{"compound": "MoMnRh2", "space_group": "I4/mmm", "method": "r²SCAN", "D(EF) [per eV per atom]": 0.80}
{"compound": "molybdenum tetraphosphide", "space_group": "C2/c", "method": "r²SCAN", "D(EF) [per eV per atom]": 0.058}
{"compound": "In12PdLa3", "space_group": "P4/mmm", "method": "r²SCAN", "D(EF) [per eV per atom]": 0.47}
{"compound": "MoV8", "space_group": "I4/mmm", "method": "r²SCAN", "D(EF) [per eV per atom]": 1.32}
{"compound": "Ga4Ni9Mn3", "space_group": "P4/mmm", "method": "r²SCAN", "D(EF) [per eV per atom]": 0.37}
{"compound": "InPd", "space_group": "P213", "method": "r²SCAN", "D(EF) [per eV per atom]": 0.32}
{"compound": "La3Ir2Cu2Si4", "space_group": "Immm", "method": "r²SCAN", "D(EF) [per eV per atom]": 0.55}
{"compound": "La6MnSb15", "space_group": "Imm2", "method": "r²SCAN+rVV10", "D(EF) [per eV per atom]": 0.29}
{"compound": "AlW2B", "space_group": "P63/mmc", "method": "r²SCAN", "D(EF) [per eV per atom]": 0.52}
{"compound": "AuPdSr2P2", "space_group": "P-6m2", "method": "r²SCAN", "D(EF) [per eV per atom]": 0.18}
{"compound": "AgPt9Cr2", "space_group": "P4/mmm", "method": "r²SCAN", "D(EF) [per eV per atom]": 1.14}
{"compound": "TiNiSi-type SnPtLa", "method": "r²SCAN", "D(EF) [per eV per atom]": 0.67}